DFT-r2SCAN run on Be4ZnSe5 in I-4m2 finished: calculated VBM–CBM gap = 3.01 eV
DFT-HSE06 run on rocksalt ZnO, -0.5% uniaxial strain along [111] finished: calculated VBM–CBM gap = 2.75 eV [measured: unstrained ZnO (phase not stated): band gap 3.44 eV (direct, extrapolated to 0 K)]
DFT-PBEsol run on HfSi3C4 in P-4m2, on the lattice of TiSi3C4 finished: calculated VBM–CBM gap = 0.42 eV
r²SCAN+D3(BJ)-ATM run on HfTa2Nb3C6 in P4/mmm finished: calculated VBM–CBM gap = 0.00 eV
DFT-HSE06 run on LiYTe2 in I41/amd finished: calculated VBM–CBM gap = 1.59 eV
rSCAN run on Pd3Se2 in R32, at 7.5 GPa finished: calculated VBM–CBM gap = 0.00 eV
r²SCAN+rVV10 run on Li4NiZn3 in P4/mmm finished: calculated VBM–CBM gap = 0.00 eV
DFT-PBEsol run on Sc4Ga3N7 in R3m finished: calculated VBM–CBM gap = 0.58 eV
r²SCAN+rVV10 run on Zr4PtCu in P4/mmm finished: calculated VBM–CBM gap = 0.00 eV
evGW0@r²SCAN run on Sb4Se4I3Cl in Cm finished: calculated VBM–CBM gap = 1.10 eV
DFT-r2SCAN run on TlScCl2F4 in C2/m finished: calculated VBM–CBM gap = 2.39 eV
DFT-HSE06 run on Ti3Zn6Si2Ge in C2/m finished: calculated VBM–CBM gap = 0.00 eV
r²SCAN+D3(BJ)-ATM run on Cu2BiAlOSe3 in P1 finished: calculated VBM–CBM gap = 0.52 eV
BLYP run on SrO2 in Cmcm, on the lattice of CaO2 finished: calculated VBM–CBM gap = 2.37 eV
SOGGA11 run on δ′-Ti2N in I41/amd, -3% biaxial strain in the (100) plane finished: calculated VBM–CBM gap = 0.00 eV
HISS run on TaIrCoAl in R3m finished: calculated VBM–CBM gap = 1.31 eV